SiC (silicon carbide) (No. 186), substitutional Cl on the C site at the Si core of the basal 90° Shockley partial dislocation, 4H polytype, Burgers vector 1/3⟨1-100⟩, line along ⟨11-20⟩, glide plane (0001), core structure: glide set, with the double-period reconstruction, one defect per 12.3 Å of line / HSE06 on r²SCAN geometries (remark: not checked against measurements) / ε(+3/+2) − E_VBM in the bulk: 1.85 eV / ε(+2/+1) − E_VBM in the bulk: 2.23 eV / ε(+1/0) − E_VBM in the bulk: 2.52 eV / ε(0/-1) − E_VBM in the bulk: 2.86 eV
GaAs (F-43m), C on Ga's site at the Ga core of the Frank partial of vacancy type, Burgers vector 1/3⟨111⟩, line along ⟨110⟩, fault plane (111), lowest core structure found, one defect per 16.0 Å of line / HSE06 on r²SCAN geometries (remark: not checked against measurements; includes the potential of a charged line, which depends on the cell) / ε(+1/-1) − E_VBM,bulk at the core: 0.53 eV
Si (silicon) (No. 227), Ta_Si at the extrinsic Frank partial, Burgers vector 1/3⟨111⟩, line along ⟨110⟩, fault plane (111), core structure: 5/7 ring, with every atom fourfold, one defect per 15.4 Å of line / r2SCAN (remark: not checked against measurements) / ε(+1/0) − E_VBM in the bulk: 0.15 eV / ε(0/-1) − E_VBM in the bulk: 0.51 eV